Computed values

Compound & Case & Theory & Remark & Result \\
\hline
borophosphosilicate glass with three B and two P to 14 Si (modelled as Si28B6P4O75) & reaction B-O + H2 → B-H + H-O of one molecule with one B-O bond, at one 1.35 Å bond picked as typical, with the attacked B bonded to 3 O, and the leaving O to 1 B and 1 Si at an angle of 142° to the bond & PBE0-D3(BJ) on r2SCAN+rVV10 geometries & barely checked against measurements; the glass is a bond-switching model; probably about 0.2 eV too low, to judge by coupled cluster on molecules & transition-state energy relative to the gas-phase molecule and pristine glass 2.02 eV; energy barrier relative to the most stable pre-reaction complex at the bond 2.14 eV \\
Zr-doped o-HfO2 (Pca2₁) at 75% of the cation sites, with the dopants layered in successive adjacent cation planes perpendicular to a & stress-free, Zr24Hf8O64 cell & GGA-PBEsol & - & a-axis length 5.250 Å; cell parameter b 5.042 Å; c 5.063 Å \\
Bi-doped Si3Ge (P-4m2, 6.25% of Ge sites substituted, 7.5×10²⁰ cm⁻³) & ordered alloy, periodic array of neutral dopants, at the undoped r2SCAN lattice, no spin-orbit coupling & HSE06 on r2SCAN geometries & this method missed its lab check & Drude effective mass in the c direction of the dopant-free host with the same number of electrons in rigid bands 0.414 m₀; optical mass tensor component normal to c for undoped host bands rigidly filled to the same electron density 0.443 m₀ \\
bare anatase TiO2(101) & ordered monolayer of the carboxylic acid C9H18O2 (R-COOH → RCOO* + H*, R = octyl, H* on a surface anion), 5.17 molecules per nm², 2 per cell & rev-vdW-DF2 & this kind of calculation missed its lab check; such changes were mostly too negative & Φ_coated − Φ_uncoated (step in E_vac at zero band bending) -1.11 eV \\
reaction Mo(N(CH3)2)2* + H* → Mo(N(CH3)2)* + HN(CH3)2* on Mo(111) & - & harmonic transition-state theory on RPBE//rev-vdW-DF2 & a lower minimum lies just before the saddle & log10 of the forward reaction rate per site in s⁻¹ at unit coverages and 200 °C -0.4; log10 of the forward reaction rate per site in s⁻¹ at unit coverages and 300 °C 2.1; log10 of the forward reaction rate per site in s⁻¹ at unit coverages and 400 °C 3.9 \\
the gas-phase ligand exchange SiCl(CH3)3 + AlH3 → SiH(CH3)3 + AlH2Cl & - & ωB97X-D3(BJ) & - & change in entropy from reactants to products at 298 K and 1 bar 14.8 J/(mol K); ΔZPE of reaction 6.4 kJ mol⁻¹ \\
surface reaction CH3CHCHC(CH3)O_ads → CH3CCHC(CH3)O_ads + H_ads on CoSi(100), Co/Si termination & - & r2SCAN+rVV10//rev-vdW-DF2 & the same calculation in rev-vdW-DF2 missed its lab check; the slab's lower magnetic state isn't used & transition-state energy relative to the adsorbed reactant 0.96 eV; TS energy vs. gas-phase reactant -1.48 eV \\
amorphous oxide of In and Zn in the atomic ratio 5:1 & O atom (bonded to 4 In; 2.77 Å from the defect) at interstitial H (charge +1; as a hydroxyl; nearest metals In at 2.5 Å, In at 2.7 Å, In at 2.8 Å, In at 2.8 Å and In at 2.9 Å) & LAK on r2SCAN geometries & such values missed their lab check; a learned potential made the glass & C_Q(¹⁷O) -1.88 MHz \\
HfO2 in the polar orthorhombic (Pca2₁) phase with anion-site N (6.25%) and compensating vacancies on 3.12% of the O sites & stress-free, Hf32O58N4 cell, uniform polarization reversal with the polar and spacer layers swapping roles & GGA-PBEsol & the same calculation in r2SCAN+rVV10 missed its lab check; real films switch at far lower fields & intrinsic coercive field from max. dE/dP along the path, forward switching 8.9 MV/cm; intrinsic coercive field for backward switching, from the steepest slope of the energy path 7.1 MV/cm \\
clean (110) facet of W & reaction Mo(cht)(CO)3 → C10H7MoO3* + H* (by C-H scission; Mo(cht)(CO)3 = tricarbonyl(cycloheptatriene)molybdenum) at a full inhibitor layer of trimethoxy(propyl)silane (bound by Si(nPr)(OMe)3 → SiC5H13O2* + CH2O* + ½ H2; 2.0 per nm²), 1.48 nm² cell & optB88-vdW//r2SCAN+rVV10 & not checked against measurements; a product has no bond to the surface, and might desorb; the inhibitors move aside, over an unknown barrier & ΔE_r for forming the adsorbed products from the non-interacting reactants -0.61 eV \\
amorphous In-Ga-Zn oxide (In:Ga:Zn = 4:2:3) & O atom (bonded to 1 Ga and 2 Zn; to 1 In, 1 Ga and 2 Zn without the defect; 3.68 Å from the defect) at interstitial H (charge +1; as a hydroxyl; nearest metals Zn at 2.3 Å, Zn at 2.4 Å, Zn at 2.8 Å, In at 2.9 Å and Zn at 2.9 Å) & LAK on r2SCAN geometries & such values missed their lab check; a learned potential made the glass & C_Q(¹⁷O) 4.49 MHz \\
amorphous form of InGaZnO4 & In atom (bonded to 6 O; 3.10 Å from the defect) at interstitial H (charge -1; as H on metal; nearest metals In at 1.9 Å, Zn at 2.1 Å, Ga at 2.1 Å, Zn at 2.3 Å and In at 3.1 Å) & r²SCAN & not checked against measurements; a learned potential made the glass; usually not the lowest form at this charge; without the cell's charged background, about 0.2 eV higher per unit of positive charge; with the core hole its sign may differ & initial-state In 1s core-level binding energy shift relative to the In average in the defect-free film 0.20 eV; change in the atom's initial-state In 1s binding energy on introducing the defect -0.03 eV \\
amorphous In-Ga oxide (In:Ga = 1:1) & In atom (with a share of the trapped electrons; neighbours O at 2.02, 2.16, 2.38 and 2.53 Å; nearest metal In at 2.94 Å; 1.75 Å from the defect) at an O vacancy (charge 0; the missing O was bonded to 4 In; nearest metals In at 1.7 Å, In at 2.1 Å, In at 2.5 Å, In at 2.6 Å and Ga at 3.8 Å) & HSE06 on r2SCAN geometries & such values missed their lab check, which had only other elements; a learned potential made the glass; includes a lasting rearrangement of the glass & ¹¹⁵In NMR quadrupolar coupling parameter C_Q -431 MHz; quadrupole asymmetry parameter η 0.44 \\
a-Si3N4 with 4.3 NH2/nm² and 4.3 NH/nm² & reaction Mo(CO)6 → MoC6O6(NH2)* (in which the surface's Si-N bond parts, with what it took from the surface in brackets), 1.16 nm² cell, gas at 10 Pa & transition-state theory on r2SCAN+rVV10 & this method missed its lab check on sticking probabilities; its edge-sharing tetrahedra may be unusually reactive; one patch of a glass that a learned potential made; the product can fall back, so it assumes a further step that takes 1 s; the slab has a lower form; with estimated vibrations & lg(r_net / s⁻¹) per site, competing pathways excluded, T = 150 °C -13.0; lg(r_net / s⁻¹) per site, competing pathways excluded, T = 250 °C -10.6; lg(r_net / s⁻¹) per site, competing pathways excluded, T = 350 °C -9.1; lg(r_net / s⁻¹) per site, competing pathways excluded, T = 450 °C -9.4 \\
tungsten cluster (n = 5) on a bare TiC(100) substrate & unreacted with the surface & RPBE & the same calculation in r2SCAN+rVV10 missed its lab check & energy of the heaped or upright form less the flat-lying form -0.83 eV \\
amorphous HfO2 film with Ti3AlC(001) top and bottom electrodes & Ti atom (bonded to 2 C at 2.04 to 2.08 Å and 4 Al at 2.79 to 3.10 Å; 4.1 Å into the electrode from the electrode's outer plane) in a stack & r²SCAN & one small model of the interface; the stack's own moments are left out & titanium net charge from Bader partitioning of the ground-state density 1.26 e \\